Al4As3P (P-43m) | PET-OMAD-S (machine-learned potential) | K0 71 GPa
Te₈S (C2) | PBEsol | K0 33 GPa
Ti₃MoN₂ (Imm2) | PET-OMat-S (machine-learned potential) | K0 180 GPa
YLuV₂O₈ (I4̄m2) | PET-MAD-S 1.6+D3(BJ) (machine-learned potential) | K0 136 GPa
Mg₂SiGeN₄ (Pc) | PET-MAD-S 1.6 (machine-learned potential) | K0 167 GPa
CuGaW2O8 (P2) | MACE-MPA-0 (machine-learned potential) | K0 144 GPa
Sn₃Si₇C₂ (Cm) | PET-OMat-S (machine-learned potential) | K0 70 GPa
InAlGa₂O₆ (R3) | SevenNet-l3i5 (machine-learned potential) | K0 187 GPa